Simulation summary

When Rb3GeTe3 in C2/c is calculated with r2SCAN+rVV10, the theoretical density is 4.25 g/cm³, the energy relative to competing phases is -63 meV/atom and the cohesion energy is 2.97 eV/atom.
We ran GGA-PBEsol on the lanthanum magnesium iridium oxide La2MgIrO6 in P2_1/c and found that its theoretical density is 8.02 g/cm³, its energy relative to competing phases is -6 meV/atom and its N(EF) is 0.62 per eV per atom.
We ran r2SCAN+rVV10 on AgAl3As2Te2 in Cmm2 and found that its theoretical density is 4.71 g/cm³, its energy relative to competing phases is 104 meV/atom and its cohesion energy is 3.59 eV/atom.
We ran r²SCAN on the zirconium niobium phosphide ZrNbP in Pnma and found that its theoretical density is 6.96 g/cm³, its energy relative to competing phases is -85 meV/atom, its cohesion energy is 6.36 eV/atom and its N(EF) is 0.44 per eV per atom.
We ran r²SCAN on the strontium protactinium oxide Sr3PaO6 in R-3 and found that its theoretical density is 5.46 g/cm³, its energy relative to competing phases is 57 meV/atom, its cohesion energy is 6.06 eV/atom and its N(EF) is 0.44 per eV per atom.
We ran r²SCAN on the beryllium cadmium tin phosphide BeCdSn2P4 in I-4 and found that its theoretical density is 4.45 g/cm³, its energy relative to competing phases is 28 meV/atom and its cohesion energy is 3.32 eV/atom.
When ordered Ta2Se0.5S0.5 in P4mm is calculated with optB88-vdW, the theoretical density is 12.56 g/cm³, the energy relative to competing phases is 30 meV/atom and the N(EF) is 0.61 per eV per atom.
When Y16Hf15GeO56 in R-3m is calculated with r²SCAN, the theoretical density is 7.43 g/cm³, the energy relative to competing phases is 33 meV/atom and the cohesion energy is 7.46 eV/atom.
When KNO2 in P2_1/c is calculated with r²SCAN, the theoretical density is 2.01 g/cm³, the energy relative to competing phases is 19 meV/atom and the cohesion energy is 3.79 eV/atom. When KNO2 (phase not stated) is measured, the density is 1915 kg/m³ (298 K).
When Fe8Co intermetallic in R-3 is calculated with r²SCAN, the theoretical density is 8.02 g/cm³, the energy relative to competing phases is 5 meV/atom, the cohesion energy is 4.73 eV/atom and the N(EF) is 0.66 per eV per atom.
We ran r²SCAN on the strontium chromium tungsten oxide Sr8Cr7WO32 in P1 and found that its theoretical density is 4.20 g/cm³, its energy relative to competing phases is 9 meV/atom and its cohesion energy is 5.45 eV/atom.
We ran r²SCAN on La23CoAl72 in P-6m2 and found that its theoretical density is 4.07 g/cm³, its energy relative to competing phases is 54 meV/atom, its cohesion energy is 4.11 eV/atom and its N(EF) is 0.35 per eV per atom.